substitutional titanium on an zirconium site in a-ZrB₂, avg. over sites by DFT (r2SCAN) (remark: a learned potential made the glass) -> Bader charge on the Ti atom 1.37 e, atoms-in-molecules (AIM) volume of Ti 10.5 Å3, μ(Ti) 0 Bohr magnetons, nearest-neighbour distance from Ti 2.30 Å
clean C54-TiSi₂(001) slab, surface Ti atom (bonded to 7 Si, and to F and C of the adsorbate; level with the adsorbate-free surface's top heavy atom; one of 2 alike) beside intact adsorbed CF2, adsorbate coverage of 0.64 per nm² by r2SCAN on r2SCAN+rVV10 geometries (remark: the thin slab distorts; the surface is metastable, as it has a lower form; at best metastable, as a reacted form is lower) -> ground-state QTAIM charge of Ti 1.27 e, q_Bader(Ti) with the core hole (hole charge included) 0.87 e